{"compound": "tetragonal Al5N3As2", "space_group": "I4/mmm, no. 139", "method": "MS-B86bl", "remark": "doubtful", "n(589 nm)": 3.035, "k (193 nm)": 2.135}
{"compound": "AlB2-type TiB2", "space_group": "P6/mmm, no. 191", "system": "[1-100], [11-20] shear strain component = +3.38%", "method": "r2SCAN+rVV10", "electronic density of states near the Fermi level (within about 0.2 eV) [states/eV per atom]": 0.126, "strain-induced change in total energy [meV per atom]": 9.331, "τ [GPa]": 10.43}